Pt (001)/In2O3 (0001) (corundum structure) interface by r²SCAN+rVV10 (remark: this method failed a lab check: a work of adhesion's change between two substrates) → interface separation energy 1.86 J m⁻², effective work of adhesion min(W_sep, 2γ_metal) 1.86 J m⁻², Young's contact angle 105 degrees
amorphous HfSiO4 with a crystalline WN overlayer, with 2 O/nm² at the interface by r2SCAN (remark: a learned potential made the glass) → work function Φ of the detached electrode 4.871 eV, unrelaxed W_sep 2.140 J m⁻²
Pm-3m MgAg(110) on P4mm BaTiO3(110) by r²SCAN+rVV10 → smallest cross-interface atomic separation 1.96 Å, interfacial dipole 0.51 eV
Si0.90625Sn0.09375/Si0.84375Ge0.15625 on Si0.84375Ge0.15625(001) by HSE06 with spin–orbit coupling → band offset CBM(Si0.84375Ge0.15625) − CBM(Si0.90625Sn0.09375) 0.057 eV, band offset VBM(Si0.90625Sn0.09375) − VBM(Si0.84375Ge0.15625) 0.232 eV, theoretical bandgap of Si0.90625Sn0.09375 0.772 eV, theoretical bandgap of Si0.84375Ge0.15625 1.061 eV